DFT results

compound & system & functional & result \\
\hline
gaseous AsH(OMe) & name: hydrido(methoxo)arsenic & ωB97M-V//ωB97X-D3(BJ) & cation relaxation energy (E$_{relaxed}$ − E$_{neutral}$ geometry) -0.24 eV; energy of the relaxed anion relative to the anion at the neutral geometry -0.24 eV \\
gaseous HfF4(OMe2) & name: (dimethyl ether)tetrafluorohafnium & ωB97M-V//ωB97X-D3(BJ) & cation total energy change from the neutral's equilibrium geometry to its own (a weakly bound complex of fragments) -1.22 eV \\
gaseous SnCl2(NCMe) & name: (acetonitrile)dichlorotin & ωB97M-V//ωB97X-D3(BJ) & cation relaxation energy (E$_{relaxed}$ − E$_{neutral}$ geometry) -1.05 eV; anion ΔE$_{relax}$ (neutral geometry → loosely bound fragments) -1.10 eV \\
gaseous GeMe3(dmae) & name: (2-dimethylaminoethoxy)trimethylgermane & ωB97M-V//ωB97X-D3(BJ) & cation relaxation energy (E$_{relaxed}$ − E$_{neutral}$ geometry) -1.07 eV \\
gaseous GaH3(NMe3) & name: trihydrido(trimethylamine)gallium & ωB97M-V//ωB97X-D3(BJ) & cation relaxation energy (E$_{relaxed}$ − E$_{neutral}$ geometry) -1.03 eV \\
gaseous GeCl2(NMe2)2 & name: dichlorobis(dimethylamino)germane & ωB97M-V//ωB97X-D3(BJ) & cation relaxation energy (E$_{relaxed}$ − E$_{neutral}$ geometry) -0.67 eV \\
gaseous InF2Br & name: bromodifluoroindium & ωB97M-V//ωB97X-D3(BJ) & cation relaxation energy (E$_{relaxed}$ − E$_{neutral}$ geometry) -0.66 eV; energy of the relaxed anion relative to the anion at the neutral geometry -1.15 eV \\
gaseous Te(CF3)Cl & name: chloro(trifluoromethyl)tellurium & ωB97M-V//ωB97X-D3(BJ) & cation relaxation energy (E$_{relaxed}$ − E$_{neutral}$ geometry) -0.16 eV; energy of the relaxed anion relative to the anion at the neutral geometry -1.05 eV \\